## hexagonal Co (P6_3/mmc), (2-1-10) facet, miscut from (10-10), no reconstruction, short first interlayer spacing on the terrace, second-lowest-energy step-edge termination (PBEsol), minimum coordination number 5 at Co
RPBE on rescaled PBEsol geometries results
remark: not checked against measurements
surface energy γ: 2.6 J m-2
lab value: Co (Fm-3m): mean surface energy = 2.282 J/m² (high temperature, near melting point)

## isolated slab with 6 metal-atom layers built from bulk ferroelectric Pca21 HfO2 in the (100) orientation, polar axis ∥ c, 1 (3 O → 2 N)/25 Å² per face
r2SCAN on r2SCAN+rVV10 geometries results
remark: not checked against measurements
surface energy γ (mean of both faces, relative to the crystal and free NH3 and H2O at 0 K): 5.1 J m-2